Simulation summary

Al2Se3 (Cc), (010) surface, 10.0 Å film by MACE-MPA-0 (machine-learned potential) → E_surf 0.43 J/m2
cubic Mo (molybdenum) (Im-3m, cubic), (001) surface plane, slab thickness = 6.3 Å by r2SCAN+rVV10 (remark: doubtful: it includes the strain energy of another functional's geometry) → E_surf 3.79 J/m2; vs experiment: Mo (Im-3m): mean surface energy = 1.96 J/m² (at melting point)
(11-20) trigonal AgCuAl3 surface (P3m1, trigonal), slab thickness = 8.4 Å by PBEsol → E_surf 0.97 J/m2
(100) tetragonal BeZnSnGeP4 surface (I-4, tetragonal), slab thickness = 8.1 Å by revPBE (remark: doubtful: it includes the strain energy of another functional's geometry) → E_surf 0.87 J/m2
(11-20) rhombohedral ordered ZnS0.6Se0.4 surface (R3m, rhombohedral), slab thickness = 7.9 Å by RPBE (remark: doubtful: it includes the strain energy of another functional's geometry) → E_surf 0.28 J/m2
monoclinic NbAs2 (niobium diarsenide) (C2/m, monoclinic), (100) surface plane, slab thickness = 12.1 Å by MACE-MPA-0 (machine-learned potential) → E_surf 1.41 J/m2
(11-20) trigonal AlBN2 surface (P3m1, trigonal), slab thickness = 10.0 Å by PBEsol → E_surf 1.06 J/m2
(001) orthorhombic TiAl4 surface (Immm, orthorhombic), slab thickness = 7.0 Å by EAM (force field) → E_surf 0.90 J/m2